compound, case, functional, remark, result
SiMe3Cl adsorbed on bare hexagonal La2O3(0001), "adsorbed without dissociation, 0.83/nm²", r2SCAN+rVV10, "at best metastable, as a reacted form is lower in r2SCAN+rVV10", distortion energy of the surface on adsorption 0.03 eV; ΔE_def of the adsorbate 0.18 eV; adsorbate-surface interaction energy relative to the deformed fragments -0.79 eV; Ec^nl contribution to E_ads -0.37 eV
the aqueous cleavage of the Ge-H bond of GeF3-H by HF, "3 further explicit waters, etchant at 1 mol/L, associative path", ωB97M-V/SMD//B3LYP-D4, this method missed its lab check; the change with temperature is unreliable; ωB97M-V's barriers for Ge and SiGe are far above those from measured etch rates, "effective activation Gibbs energy at 80 °C (maximum rise above the lowest preceding minimum, reactants included) 94.0 kJ/mol; per-bond log10 TST rate (rate in s⁻¹) for 1 M etchant at T = 80 °C -1.0"
seventh intermediate in the aqueous cleavage of the Si-N bond of Si(NH2)3-N(CH3)SiH3 (a cluster model of SiCN) by water (helped by H3PO4), "3 further explicit waters, etchant at 1 mol/L, associative path; at this point: adduct", ωB97M-V/SMD//B3LYP-D4, -, Wiberg bond order between the central Si and the leaving N 0.74; IAO charge on the central Si atom 1.74 e; leaving-nitrogen IAO charge -1.02 e; Wiberg bond order of the new Si–O bond 0.72
amorphous In₂O₃ (a-In₂O₃), "O atom (bonded to 3 In; 2.98 Å from the defect) at an O vacancy holding two H (charge +2; as one H on metal and a hydroxyl; the missing O was bonded to 4 In; nearest metals In at 2.0 Å, In at 2.1 Å, In at 2.7 Å, In at 2.8 Å and In at 3.8 Å)", HSE06 on r2SCAN geometries, such values missed their lab check; a learned potential made the glass, ¹⁷O NMR quadrupolar coupling parameter C_Q 5.51 MHz
dissociation of adsorbed CH₃CH(CH₃)CH(CH₃)CH₃ into adsorbed CH₃CH(CH₃)C(CH₃)CH₃ and H on Ru(10-11), -, RPBE//rev-vdW-DF2, not checked against measurements, reaction energy with each species adsorbed separately 0.53 eV
capture of a free electron by vapor-phase RhCl(CO) with dissociation to RhCl⁻ + CO, -, PBE0-D3(BJ)//ωB97X-D3(BJ), not checked against measurements; a ground state's spin is unsure, "Eth (thermochemical, 0 K) 0.58 eV"
amorphous phase of In-Ga-Zn-O with 4:2:3 cation stoichiometry, "O atom (bonded to 3 In; to 4 In without the defect; 2.59 Å from the defect) at interstitial H (charge -1; as a hydroxyl; nearest metals Zn at 2.4 Å, In at 2.6 Å, In at 2.6 Å, In at 3.0 Å and In at 3.0 Å)", HSE06 on r2SCAN geometries, "such values missed their lab check; a learned potential made the glass; it may ionize in a larger cell; metals trap two of the electrons, and in HSE06 such forms are almost never as stable as charge +1; includes a lasting rearrangement of the glass", ¹⁷O NMR quadrupolar coupling parameter C_Q 4.91 MHz
dissociation of Al(N(CH₃)₂)2Cl* into Al(N(CH₃)₂)2* and Cl* on Al/Sc-terminated Al₃Sc(111), -, r2SCAN+rVV10//rev-vdW-DF2, the same calculation in rev-vdW-DF2 missed its lab check, barrier height from the adsorbed reactant to the transition state 0.56 eV; transition-state energy relative to the gas-phase reactant -1.68 eV
amorphous InGaZnO4 (cooled at 3 K/ps), "Zn atom (bonded to 4 O; 3.95 Å from the defect) at an O vacancy (charge 0; the missing O was bonded to 2 In, 1 Ga and 1 Zn; nearest metals Zn at 1.5 Å, In at 1.9 Å, Ga at 2.1 Å, In at 3.0 Å and Ga at 3.6 Å)", HSE06 on r2SCAN geometries, such values missed their lab check; a learned potential made the glass; includes a lasting rearrangement of the glass, ⁶⁷Zn NMR quadrupolar coupling parameter C_Q -26.5 MHz
"Cu₂O(100) model of the Cu native oxide, with 5.6 bridging OH sites per nm²", "reaction O-H* + HfCp(OMe)3 → O-Hf(OMe)3* + CpH (HfCp(OMe)3 = (cyclopentadienyl)trimethoxohafnium), cell footprint 1.43 nm²", optB88-vdW//r2SCAN+rVV10, r2SCAN+rVV10 missed its lab check on barriers, activation energy from the adsorbed state 0.80 eV; energy of the transition state with respect to the separated reactants -0.43 eV
isolated slab with 8 metal-atom layers built from bulk P42/nmc Hf₀.₅Zr₀.₅O₂ in the (100) orientation, "Miller indices referred to a 3.6 × 3.6 × 5.2 Å cell, alternating Hf and Zr planes, under -3% biaxial strain, clean surfaces", r2SCAN+rVV10, "not checked against measurements; the film left that phase as it relaxed, and what it became depends on the search", average cation Bader charge in cation layer 7 (counted from the surface with the higher vacuum level) 2.65 e; average cation Bader charge in cation layer 8 (counted from the surface with the higher vacuum level) 2.62 e
gas-phase ion-pair formation e⁻ + ZrCl3(dmp) → ZrCl3⁻ + dmp⁺ (rearranged) + e⁻, dmp: 3-dimethylaminopropyl, B2GP-PLYP-D3(BJ)//ωB97X-D3(BJ), not checked against measurements; a ground state's spin is unsure; spin-contaminated, "Eth (thermochemical, 0 K) 7.51 eV"